Computed values

We ran DFT (r2SCAN) on Ge2 Ni2 Th1(001) in I4/mmm (no spin) and found that its surface energy γ is 1.60 J m⁻². When As1 Sc1 Te1 in Pnma is calculated with hybrid DFT (HSE06), the calculated bandgap energy is 0.51 eV. When TlSnPS4 in Pna21 is calculated with HSEsol, the heat of formation is -0.44 eV per atom. We ran DFT (r2SCAN) on Mg1 Pt5 Si1(001) in P4/mmm and found that its surface energy γ is 1.82 J m⁻². We ran r2SCAN+rVV10 on a neutral Cd vacancy (V_Cd) in defect chalcopyrite cadmium indium selenide and found that its change in total cell magnetization due to one vacancy is 0.00 μB. When the (10-12) surface of Mg2Cu3Si in P63/mmc is calculated with DFT (r2SCAN) (remark: on (10−12), C next to Cu, O to Mg and Si), the E_ads(dissociated CO2, adjacent fragments, r2SCAN) is -1.38 eV. We ran DFT (r2SCAN) on Nb2Au3 in I4/mmm and found that its density is 14.51 g/cm3, its decomposition energy (negative if stable) is 116 meV per atom, its cohesive energy is 4.68 eV per atom and its electronic DOS g(E_F) is 0.46 per eV per atom. When Hf1 La2 Mg1 O6 in R-3 is calculated with PBEsol, at the ground state's structure, the estimated energy separation from the Ce³⁺ 5d state to the conduction band minimum is 0.72 eV.